Relaxed structures from a DFT study of SiH2(NHtBu)2 adsorbed on fluorinated rutile SnO2(110), with 4.7 terminal F and 4.7 bridging F per nm²

They can include metastable forms and reference structures, such as a clean host or a free molecule. Learned potentials proposed many of the starting structures, and made any amorphous part.

A slab (C8F32H22N2O112SiSn64), relaxed in r2SCAN+rVV10 with the first 104 atoms held:
241
Lattice="14.4465 0 0 -6.2327 11.8843 0 0 0 38" pbc="T T F"
F 0.001 -0.001 5
F 2.834 1.485 5
F 5.666 2.97 5
F 8.499 4.456 5
F -3.115 5.941 5
F -0.283 7.427 5
F 2.55 8.912 5
F 5.382 10.398 5
F 7.221 0.004 5.769
F 10.053 1.489 5.769
F -1.56 2.974 5.769
F 1.272 4.46 5.769
F 4.104 5.946 5.769
F 6.937 7.431 5.769
F -4.677 8.917 5.769
F -1.844 10.402 5.769
Sn -0.003 0.004 6.896
Sn 2.83 1.49 6.896
Sn 5.662 2.975 6.896
Sn 8.495 4.461 6.896
Sn -3.119 5.946 6.896
Sn -0.287 7.432 6.896
Sn 2.546 8.918 6.896
Sn 5.378 10.403 6.896
O 12.404 0.45 7.004
O 4.869 1.046 7.01
O 0.79 1.935 7.004
O 7.701 2.531 7.01
O 3.623 3.421 7.004
O 10.534 4.017 7.01
O 6.455 4.906 7.004
O -1.08 5.502 7.01
O 9.288 6.392 7.004
O 1.752 6.988 7.01
O -2.326 7.877 7.004
O 4.585 8.473 7.01
O 0.506 9.363 7.004
O 7.417 9.959 7.01
O 3.339 10.848 7.004
O -4.197 11.444 7.01
Sn 8.637 0.747 7.099
Sn 11.469 2.233 7.099
Sn -0.145 3.718 7.099
Sn 2.688 5.204 7.099
Sn 5.52 6.689 7.099
Sn 8.353 8.175 7.099
Sn -3.261 9.661 7.099
Sn -0.429 11.146 7.099
O 7.22 0.006 8.351
O 10.052 1.491 8.351
O -1.562 2.977 8.351
O 1.271 4.463 8.351
O 4.103 5.948 8.351
O 6.936 7.434 8.351
O -4.678 8.919 8.351
O -1.845 10.405 8.351
O -0.003 0.005 8.982
O 2.829 1.491 8.982
O 5.662 2.977 8.982
O 8.494 4.462 8.982
O -3.12 5.948 8.982
O -0.287 7.433 8.982
O 2.546 8.919 8.982
O 5.378 10.404 8.982
Sn 1.414 0.747 10.277
Sn 4.246 2.232 10.277
Sn 7.079 3.718 10.277
Sn 9.912 5.204 10.277
Sn -1.702 6.689 10.277
Sn 1.13 8.175 10.277
Sn 3.963 9.66 10.277
Sn 6.795 11.146 10.277
Sn 7.221 0.004 10.414
O 5.2 0.414 10.362
O 12.073 1.081 10.362
Sn 10.053 1.49 10.414
O 8.033 1.899 10.362
O 0.459 2.567 10.362
Sn -1.561 2.976 10.414
O 10.865 3.385 10.362
O 3.292 4.052 10.362
Sn 1.272 4.461 10.414
O -0.749 4.87 10.362
O 6.125 5.538 10.362
Sn 4.104 5.947 10.414
O 2.084 6.356 10.362
O 8.957 7.024 10.362
Sn 6.937 7.432 10.414
O 4.916 7.842 10.362
O -2.657 8.509 10.362
Sn -4.677 8.918 10.414
O 7.749 9.327 10.362
O 0.176 9.995 10.362
Sn -1.845 10.403 10.414
O -3.865 10.813 10.362
O 3.008 11.48 10.362
O -0.003 0.005 11.594
O 2.83 1.49 11.594
O 5.662 2.976 11.594
O 8.495 4.461 11.594
O -3.119 5.947 11.594
O -0.286 7.433 11.594
O 2.546 8.918 11.594
O 5.378 10.404 11.594
O 4.1 5.942 12.445
O 7.219 0.009 12.47
O 10.049 1.492 12.47
O 12.884 2.975 12.474
O 1.25 4.45 12.463
O 6.959 7.441 12.458
O -4.673 8.923 12.472
O -1.842 10.405 12.471
Sn 14.443 0.004 13.633
Sn 2.825 1.49 13.631
Sn 5.658 2.974 13.619
Sn 8.499 4.465 13.619
Sn -3.115 5.949 13.631
Sn -0.287 7.434 13.632
Sn 2.547 8.918 13.627
Sn 5.378 10.404 13.63
O 12.422 0.41 13.731
O 4.846 1.085 13.732
O 0.806 1.9 13.727
O 7.678 2.574 13.744
O 3.637 3.388 13.71
O 10.515 4.056 13.727
O 6.473 4.872 13.715
Sn 2.667 5.195 13.73
O -1.095 5.538 13.726
O 9.309 6.36 13.72
Sn 5.534 6.697 13.712
O 1.736 7.021 13.712
O -2.304 7.844 13.725
O 4.569 8.505 13.707
O 0.53 9.326 13.735
O 7.397 9.991 13.727
O 3.359 10.809 13.734
O -4.216 11.482 13.727
Sn 8.636 0.748 13.784
Sn 11.467 2.233 13.783
Sn -0.153 3.715 13.799
Sn 8.364 8.181 13.786
Sn -3.258 9.664 13.787
Sn -0.428 11.148 13.784
O 4.108 5.953 15.015
O 7.221 0.006 15.104
O 10.053 1.488 15.103
O 12.881 2.974 15.114
O 1.29 4.469 15.112
O 6.916 7.419 15.092
O 9.766 8.922 15.115
O -1.843 10.407 15.108
O 2.812 1.516 15.728
O 5.627 3.007 15.718
O 8.486 4.506 15.709
O -3.111 5.957 15.723
O -0.27 7.418 15.729
O 2.572 8.88 15.73
O 5.386 10.366 15.732
O 8.21 11.88 15.729
Sn 7.087 3.709 16.898
Sn 1.406 0.748 16.976
Sn 4.237 2.226 16.962
Sn 9.922 5.211 16.955
Sn 4.093 5.954 17.001
Sn -1.698 6.695 16.976
Sn 1.125 8.188 16.966
Sn 3.956 9.668 16.973
Sn 6.792 11.146 16.968
O 5.184 0.462 17.106
O 12.083 1.042 17.122
O 8.012 1.942 17.086
O 0.479 2.538 17.131
O 10.835 3.424 17.108
O -0.76 4.91 17.13
O 8.963 6.986 17.121
Sn 6.947 7.426 17.149
O -2.636 8.478 17.121
O 0.2 9.971 17.117
O -3.886 10.852 17.122
O 3.023 11.447 17.123
Sn 7.219 0.011 17.181
Sn 10.053 1.492 17.179
Sn 12.879 2.977 17.191
O 3.346 4.051 17.175
Sn 1.265 4.46 17.194
O 6.097 5.489 17.192
O 2.106 6.401 17.167
O 4.886 7.843 17.219
Sn -4.672 8.923 17.192
O 7.71 9.342 17.156
Sn -1.845 10.409 17.185
F 2.832 1.513 18.331
F 8.446 4.494 18.307
F 11.319 5.95 18.325
F -0.266 7.431 18.328
F 2.547 8.915 18.342
F 5.379 10.382 18.338
F 8.203 11.881 18.328
F 5.685 3.008 18.357
F 7.21 0.089 19.101
F 9.997 1.532 19.099
F 12.873 2.986 19.104
F 1.373 4.505 19.116
F 6.92 7.253 19.128
F 9.724 8.881 19.109
F -1.836 10.429 19.098
F 4.074 5.906 19.31
H 5.964 4.316 19.746
H 6.904 5.602 20.108
H 8.014 2.926 20.307
N 6.187 4.973 20.505
H 3.322 9.475 20.605
H 5.897 7.976 20.715
Si 4.713 6.029 20.811
H 4.917 10.205 20.847
H 8.816 4.389 20.913
H 5.699 2.351 21.037
C 8.122 3.587 21.169
N 5.15 7.559 21.265
C 4.064 9.752 21.355
C 6.785 4.127 21.652
H 3.788 5.318 21.683
C 5.818 2.982 21.921
H 8.571 2.996 21.967
H 3.622 10.511 22.003
H 2.541 7.583 22.097
H 4.838 3.33 22.248
C 4.495 8.538 22.174
H 7.583 5.898 22.624
H 6.231 2.356 22.712
C 3.282 7.899 22.836
H 6.405 9.383 22.758
C 6.958 5.035 22.86
H 6.001 5.395 23.245
C 5.52 8.952 23.23
H 3.56 7.038 23.449
H 2.801 8.629 23.488
H 7.444 4.47 23.655
H 5.831 8.092 23.827
H 5.094 9.702 23.898

A slab (C8F32H22N2O112SiSn64), relaxed in r2SCAN+rVV10 with the first 104 atoms held:
241
Lattice="14.4465 0 0 -6.2327 11.8843 0 0 0 38" pbc="T T F"
F 0.001 -0.001 5
F 2.834 1.485 5
F 5.666 2.97 5
F 8.499 4.456 5
F -3.115 5.941 5
F -0.283 7.427 5
F 2.55 8.912 5
F 5.382 10.398 5
F 7.221 0.004 5.769
F 10.053 1.489 5.769
F -1.56 2.974 5.769
F 1.272 4.46 5.769
F 4.104 5.946 5.769
F 6.937 7.431 5.769
F -4.677 8.917 5.769
F -1.844 10.402 5.769
Sn -0.003 0.004 6.896
Sn 2.83 1.49 6.896
Sn 5.662 2.975 6.896
Sn 8.495 4.461 6.896
Sn -3.119 5.946 6.896
Sn -0.287 7.432 6.896
Sn 2.546 8.918 6.896
Sn 5.378 10.403 6.896
O 12.404 0.45 7.004
O 4.869 1.046 7.01
O 0.79 1.935 7.004
O 7.701 2.531 7.01
O 3.623 3.421 7.004
O 10.534 4.017 7.01
O 6.455 4.906 7.004
O -1.08 5.502 7.01
O 9.288 6.392 7.004
O 1.752 6.988 7.01
O -2.326 7.877 7.004
O 4.585 8.473 7.01
O 0.506 9.363 7.004
O 7.417 9.959 7.01
O 3.339 10.848 7.004
O -4.197 11.444 7.01
Sn 8.637 0.747 7.099
Sn 11.469 2.233 7.099
Sn -0.145 3.718 7.099
Sn 2.688 5.204 7.099
Sn 5.52 6.689 7.099
Sn 8.353 8.175 7.099
Sn -3.261 9.661 7.099
Sn -0.429 11.146 7.099
O 7.22 0.006 8.351
O 10.052 1.491 8.351
O -1.562 2.977 8.351
O 1.271 4.463 8.351
O 4.103 5.948 8.351
O 6.936 7.434 8.351
O -4.678 8.919 8.351
O -1.845 10.405 8.351
O -0.003 0.005 8.982
O 2.829 1.491 8.982
O 5.662 2.977 8.982
O 8.494 4.462 8.982
O -3.12 5.948 8.982
O -0.287 7.433 8.982
O 2.546 8.919 8.982
O 5.378 10.404 8.982
Sn 1.414 0.747 10.277
Sn 4.246 2.232 10.277
Sn 7.079 3.718 10.277
Sn 9.912 5.204 10.277
Sn -1.702 6.689 10.277
Sn 1.13 8.175 10.277
Sn 3.963 9.66 10.277
Sn 6.795 11.146 10.277
Sn 7.221 0.004 10.414
O 5.2 0.414 10.362
O 12.073 1.081 10.362
Sn 10.053 1.49 10.414
O 8.033 1.899 10.362
O 0.459 2.567 10.362
Sn -1.561 2.976 10.414
O 10.865 3.385 10.362
O 3.292 4.052 10.362
Sn 1.272 4.461 10.414
O -0.749 4.87 10.362
O 6.125 5.538 10.362
Sn 4.104 5.947 10.414
O 2.084 6.356 10.362
O 8.957 7.024 10.362
Sn 6.937 7.432 10.414
O 4.916 7.842 10.362
O -2.657 8.509 10.362
Sn -4.677 8.918 10.414
O 7.749 9.327 10.362
O 0.176 9.995 10.362
Sn -1.845 10.403 10.414
O -3.865 10.813 10.362
O 3.008 11.48 10.362
O -0.003 0.005 11.594
O 2.83 1.49 11.594
O 5.662 2.976 11.594
O 8.495 4.461 11.594
O -3.119 5.947 11.594
O -0.286 7.433 11.594
O 2.546 8.918 11.594
O 5.378 10.404 11.594
O 7.22 0.004 12.456
O 10.059 1.492 12.459
O -1.559 2.976 12.463
O 1.272 4.46 12.463
O 4.105 5.946 12.462
O 6.938 7.432 12.463
O 9.767 8.917 12.464
O -1.849 10.401 12.459
Sn -0.003 0.004 13.629
Sn 2.828 1.49 13.626
Sn 5.664 2.976 13.624
Sn 8.496 4.463 13.628
Sn -3.119 5.946 13.631
Sn -0.287 7.432 13.629
Sn 2.546 8.917 13.626
Sn 5.379 10.403 13.628
O 12.423 0.414 13.707
O 4.85 1.08 13.702
O 0.808 1.898 13.706
O 7.685 2.567 13.699
O 3.643 3.383 13.71
O 10.516 4.052 13.706
O 6.476 4.87 13.707
O -1.099 5.537 13.705
O 9.309 6.356 13.709
O 1.733 7.024 13.707
O -2.308 7.841 13.706
O 4.566 8.51 13.707
O 0.525 9.327 13.703
O 7.398 9.995 13.707
O 3.358 10.813 13.703
O -4.216 11.479 13.704
Sn 8.64 0.749 13.757
Sn 11.473 2.235 13.774
Sn -0.144 3.719 13.777
Sn 2.688 5.204 13.776
Sn 5.521 6.69 13.775
Sn 8.353 8.175 13.779
Sn -3.264 9.659 13.774
Sn -0.432 11.144 13.761
O 7.222 0.009 15.064
O 10.05 1.488 15.079
O 12.882 2.977 15.09
O 1.269 4.462 15.085
O 4.104 5.949 15.083
O 6.937 7.433 15.086
O -4.676 8.921 15.091
O -1.843 10.403 15.079
O 14.443 0 15.71
O 2.827 1.481 15.702
O 5.675 2.966 15.7
O 8.502 4.455 15.709
O -3.116 5.943 15.713
O -0.292 7.434 15.708
O 2.543 8.923 15.704
O 5.375 10.41 15.709
Sn 4.244 2.236 16.929
Sn 7.079 3.723 16.946
Sn 1.131 8.169 16.944
Sn 3.963 9.655 16.944
Sn 1.412 0.746 16.95
Sn 9.912 5.204 16.957
Sn -1.702 6.688 16.958
Sn 6.795 11.143 16.956
Sn 7.217 0.006 17.119
O 5.183 0.451 17.071
O 12.083 1.041 17.091
Sn 10.054 1.487 17.148
O 8.016 1.933 17.096
O 0.477 2.528 17.076
O 10.839 3.411 17.101
O 3.312 4.016 17.06
O -0.766 4.904 17.091
O 6.144 5.501 17.072
O 2.065 6.389 17.079
O 8.979 6.989 17.085
O 4.897 7.875 17.078
O -2.632 8.478 17.095
O 7.731 9.363 17.084
O 0.204 9.963 17.073
Sn -1.839 10.401 17.149
O -3.872 10.852 17.1
O 3.02 11.443 17.098
Sn -1.559 2.975 17.168
Sn 1.274 4.458 17.163
Sn 4.105 5.945 17.161
Sn 6.937 7.431 17.165
Sn -4.677 8.919 17.17
F -0.003 0.005 18.3
F 2.837 1.499 18.293
F 5.649 2.975 18.284
F 8.492 4.455 18.301
F -3.119 5.945 18.302
F -0.283 7.441 18.299
F 2.544 8.917 18.295
F 5.367 10.406 18.303
F 7.185 0.037 19.054
F 10.018 1.438 19.087
F 12.871 2.949 19.077
F 1.295 4.433 19.072
F 4.108 5.927 19.07
F 6.934 7.431 19.073
F -4.655 8.944 19.079
F -1.736 10.445 19.072
H 2.946 0.201 20.348
H 7.055 2.732 20.334
H 3.326 10.581 20.286
H 5.439 0.026 20.478
H 8.927 0.988 20.506
H 1.708 10.083 20.802
H 3.531 2.616 20.873
N 5.449 0.754 21.189
C 2.706 10.349 21.152
N 8.361 0.812 21.343
Si 6.868 1.716 21.384
H -2.751 10.785 21.407
C -3.078 11.824 21.384
H 10.915 0.304 21.658
H 3.146 9.501 21.679
C 3.729 2.326 21.906
H 2.23 0.026 21.955
C 4.207 0.87 21.98
C 2.639 11.566 22.093
H 4.466 3.017 22.324
C 10.305 0.052 22.527
H 2.807 2.443 22.477
H 6.771 2.349 22.719
H 0.759 10.985 22.983
H 4.523 11.082 23.035
H 10.291 0.905 23.205
C 1.764 11.272 23.298
C 4.447 0.475 23.445
H -1.485 11.314 23.515
H 5.217 1.097 23.904
H 2.189 10.448 23.871
H 7.922 0.257 23.955
H 3.522 0.604 24.008

A slab (C8F32H22N2O112SiSn64, net moment 0.1 μB), relaxed in r2SCAN+rVV10 with the first 104 atoms held:
241
Lattice="14.4465 0 0 -6.2327 11.8843 0 0 0 38" pbc="T T F"
F 0.001 -0.001 5
F 2.834 1.485 5
F 5.666 2.97 5
F 8.499 4.456 5
F -3.115 5.941 5
F -0.283 7.427 5
F 2.55 8.912 5
F 5.382 10.398 5
F 7.221 0.004 5.769
F 10.053 1.489 5.769
F -1.56 2.974 5.769
F 1.272 4.46 5.769
F 4.104 5.946 5.769
F 6.937 7.431 5.769
F -4.677 8.917 5.769
F -1.844 10.402 5.769
Sn -0.003 0.004 6.896
Sn 2.83 1.49 6.896
Sn 5.662 2.975 6.896
Sn 8.495 4.461 6.896
Sn -3.119 5.946 6.896
Sn -0.287 7.432 6.896
Sn 2.546 8.918 6.896
Sn 5.378 10.403 6.896
O 12.404 0.45 7.004
O 4.869 1.046 7.01
O 0.79 1.935 7.004
O 7.701 2.531 7.01
O 3.623 3.421 7.004
O 10.534 4.017 7.01
O 6.455 4.906 7.004
O -1.08 5.502 7.01
O 9.288 6.392 7.004
O 1.752 6.988 7.01
O -2.326 7.877 7.004
O 4.585 8.473 7.01
O 0.506 9.363 7.004
O 7.417 9.959 7.01
O 3.339 10.848 7.004
O -4.197 11.444 7.01
Sn 8.637 0.747 7.099
Sn 11.469 2.233 7.099
Sn -0.145 3.718 7.099
Sn 2.688 5.204 7.099
Sn 5.52 6.689 7.099
Sn 8.353 8.175 7.099
Sn -3.261 9.661 7.099
Sn -0.429 11.146 7.099
O 7.22 0.006 8.351
O 10.052 1.491 8.351
O -1.562 2.977 8.351
O 1.271 4.463 8.351
O 4.103 5.948 8.351
O 6.936 7.434 8.351
O -4.678 8.919 8.351
O -1.845 10.405 8.351
O -0.003 0.005 8.982
O 2.829 1.491 8.982
O 5.662 2.977 8.982
O 8.494 4.462 8.982
O -3.12 5.948 8.982
O -0.287 7.433 8.982
O 2.546 8.919 8.982
O 5.378 10.404 8.982
Sn 1.414 0.747 10.277
Sn 4.246 2.232 10.277
Sn 7.079 3.718 10.277
Sn 9.912 5.204 10.277
Sn -1.702 6.689 10.277
Sn 1.13 8.175 10.277
Sn 3.963 9.66 10.277
Sn 6.795 11.146 10.277
Sn 7.221 0.004 10.414
O 5.2 0.414 10.362
O 12.073 1.081 10.362
Sn 10.053 1.49 10.414
O 8.033 1.899 10.362
O 0.459 2.567 10.362
Sn -1.561 2.976 10.414
O 10.865 3.385 10.362
O 3.292 4.052 10.362
Sn 1.272 4.461 10.414
O -0.749 4.87 10.362
O 6.125 5.538 10.362
Sn 4.104 5.947 10.414
O 2.084 6.356 10.362
O 8.957 7.024 10.362
Sn 6.937 7.432 10.414
O 4.916 7.842 10.362
O -2.657 8.509 10.362
Sn -4.677 8.918 10.414
O 7.749 9.327 10.362
O 0.176 9.995 10.362
Sn -1.845 10.403 10.414
O -3.865 10.813 10.362
O 3.008 11.48 10.362
O -0.003 0.005 11.594
O 2.83 1.49 11.594
O 5.662 2.976 11.594
O 8.495 4.461 11.594
O -3.119 5.947 11.594
O -0.286 7.433 11.594
O 2.546 8.918 11.594
O 5.378 10.404 11.594
O 7.22 0.002 12.461
O 10.056 1.489 12.46
O -1.558 2.974 12.462
O 1.273 4.461 12.463
O 4.103 5.945 12.462
O 6.936 7.432 12.46
O -4.676 8.918 12.461
O -1.844 10.401 12.462
Sn 0.001 0.005 13.623
Sn 2.832 1.491 13.629
Sn 5.664 2.975 13.63
Sn 8.496 4.46 13.629
Sn -3.119 5.945 13.63
Sn -0.288 7.431 13.629
Sn 2.545 8.916 13.627
Sn 5.378 10.402 13.623
O 12.425 0.412 13.71
O 4.852 1.081 13.703
O 0.812 1.9 13.706
O 7.684 2.567 13.702
O 3.645 3.385 13.709
O 10.515 4.052 13.704
O 6.476 4.87 13.707
O -1.1 5.538 13.702
O 9.307 6.355 13.707
O 1.732 7.022 13.704
O -2.309 7.84 13.707
O 4.566 8.508 13.702
O 0.525 9.326 13.708
O 7.399 9.994 13.703
O 3.358 10.811 13.706
O -4.212 11.481 13.699
Sn 8.637 0.747 13.766
Sn 11.472 2.233 13.773
Sn -0.143 3.719 13.776
Sn 2.688 5.204 13.778
Sn 5.519 6.688 13.769
Sn 8.354 8.175 13.768
Sn -3.26 9.661 13.774
Sn -0.43 11.145 13.774
O 7.219 0.012 15.079
O 10.048 1.495 15.077
O -1.565 2.984 15.084
O 1.271 4.464 15.086
O 4.108 5.948 15.086
O 6.937 7.432 15.076
O 9.767 8.918 15.082
O -1.847 10.404 15.087
O 0.013 -0.001 15.695
O 2.841 1.487 15.707
O 5.673 2.97 15.712
O 8.498 4.455 15.712
O 11.327 5.94 15.712
O -0.294 7.428 15.709
O 2.544 8.908 15.704
O 5.377 10.393 15.7
Sn 1.42 0.751 16.945
Sn 1.125 8.17 16.948
Sn 3.959 9.655 16.939
Sn 6.8 11.149 16.918
O 12.097 1.043 17.039
Sn 4.251 2.233 16.956
Sn 7.084 3.716 16.958
Sn 9.912 5.198 16.956
Sn -1.706 6.686 16.958
Sn 7.222 -0.001 17.147
O 5.188 0.449 17.088
Sn 10.063 1.477 17.148
O 8.029 1.931 17.115
O 0.482 2.531 17.066
O 10.841 3.408 17.109
O 3.317 4.018 17.079
O -0.77 4.902 17.09
O 6.151 5.506 17.093
O 2.067 6.391 17.08
O 8.973 6.986 17.086
Sn 6.939 7.429 17.142
O 4.904 7.88 17.084
O -2.647 8.47 17.092
O 7.725 9.363 17.077
O 0.193 9.957 17.071
O -3.886 10.845 17.088
O 3.026 11.437 17.059
Sn -1.556 2.972 17.162
Sn 1.273 4.46 17.164
Sn 4.104 5.946 17.163
Sn 9.768 8.918 17.155
Sn -1.845 10.402 17.165
F 14.433 0.011 18.276
F 2.832 1.488 18.296
F 5.67 2.976 18.302
F 8.495 4.463 18.307
F 11.321 5.944 18.303
F -0.289 7.434 18.298
F 2.537 8.929 18.294
F 5.379 10.428 18.294
F 10.145 1.334 19.069
F 12.89 2.912 19.071
F 1.278 4.453 19.071
F 4.119 5.976 19.074
F 6.947 7.497 19.07
F 9.701 8.935 19.075
F -1.843 10.398 19.075
F 1.019 11.856 19.064
H 4.474 8.564 20.032
H 7.018 9.096 20.254
H -5.536 10.784 20.413
H 4.316 11.616 20.509
H 8.432 0.93 20.755
H 1.476 10.409 20.883
H 13.967 0.11 20.98
N 6.602 9.534 21.076
Si 4.884 9.367 21.195
N 4.086 10.917 21.215
C 8.397 11.183 21.287
H 9.014 8.516 21.42
C 8.815 0.876 21.772
H 9.66 1.561 21.866
C 1.826 10.363 21.914
C 7.604 10.073 21.99
H -5.299 11.584 21.971
C 3 11.338 22.121
H 2.11 9.336 22.156
C 8.563 8.914 22.33
H 8.03 1.2 22.457
H 4.519 8.701 22.464
H 1.004 10.647 22.574
H 8.027 8.114 22.843
H 9.359 9.286 22.977
H 6.279 11.444 23.002
C 6.944 10.613 23.246
C 3.448 11.291 23.59
H 10.477 0.127 23.772
H 6.369 9.842 23.763
H 3.792 10.298 23.878
H 7.707 10.983 23.931
H 2.598 11.553 24.221
